DFT results

When orthorhombic Li2AgZnF8 [Cmmm, #65] is calculated with HSE06 hybrid DFT, the computed minimum direct band gap is 1.24 eV.
We ran HSE06 hybrid DFT on MgAl2TiO6 [R3] and found that its computed minimum direct band gap is 5.30 eV and its computed electronic band gap Eg with SOC included is 5.23 eV.
We ran HSE06 hybrid DFT on monoclinic GaZrF5 [C2/c, #15] and found that its computed minimum direct band gap is 4.56 eV and its computed electronic band gap Eg with SOC included is 4.55 eV.
When C12H6Cl2N4O5 [P-1] is calculated with HSE06 hybrid DFT, the computed minimum direct band gap is 3.07 eV and the computed electronic band gap Eg with SOC included is 3.04 eV.
When Ti2O(PO4)2·2H2O [P-1] is calculated with HSE06 hybrid DFT, the computed minimum direct band gap is 4.51 eV and the computed electronic band gap Eg with SOC included is 4.51 eV.
When trigonal NaLiCeF6 [P-31c, #163] is calculated with HSE06 hybrid DFT, the computed minimum direct band gap is 5.33 eV, the computed electronic band gap Eg with SOC included is 5.20 eV and the computed minimum vertical band gap in the presence of SOC is 5.20 eV.
When Ca3P2F [C2/c] is calculated with HSE06 hybrid DFT, the computed minimum direct band gap is 2.17 eV and the computed electronic band gap Eg with SOC included is 1.95 eV.
We ran GW (G0W0@r2SCAN) on monoclinic Al2Si2O7 [C2/c, #15] and found that its computed minimum direct band gap is 8.87 eV, its Z factor at the valence band edge is 0.82 and its renormalisation factor Z at the conduction-band minimum is 0.87.
We ran r2SCAN+rVV10 on rhombohedral K3Pm3NpS8 [R-3m, #166] (remark: 4f levels left out) and found that its computed minimum direct band gap is 1.10 eV and its computed electronic band gap Eg with SOC included is 1.27 eV.
When orthorhombic Li2BeCl4 [Pnma, #62] is calculated with HSE06 hybrid DFT, the computed minimum direct band gap is 7.82 eV and the computed electronic band gap Eg with SOC included is 7.81 eV.
When KAlP [C2/m] is calculated with HSE06 hybrid DFT, the computed minimum direct band gap is 1.83 eV and the computed electronic band gap Eg with SOC included is 1.11 eV.
We ran r2SCAN+U on trigonal HgZnNiF6 [P-31c, #163] and found that its computed minimum direct band gap is 2.55 eV and its computed electronic band gap Eg with SOC included is 2.45 eV.
We ran HSE06 hybrid DFT on monoclinic Li3LaI6 [C2, #5] and found that its computed minimum direct band gap is 4.12 eV, its computed electronic band gap Eg with SOC included is 3.70 eV and its computed minimum vertical band gap in the presence of SOC is 3.96 eV.
We ran HSE06 hybrid DFT on trigonal NaTlAg2Te2 [P-3m1, #164] and found that its computed minimum direct band gap is 1.07 eV, its computed electronic band gap Eg with SOC included is 0.77 eV and its computed minimum vertical band gap in the presence of SOC is 0.77 eV.
When cubic CaCd3O4 [Pm-3m, #221] is calculated with HSE06 hybrid DFT, the computed minimum direct band gap is 2.42 eV and the computed electronic band gap Eg with SOC included is 1.21 eV.
When monoclinic RbCuFe(PO4)2 [P21/c, #14] is calculated with HSE06 hybrid DFT, the computed minimum direct band gap is 3.85 eV.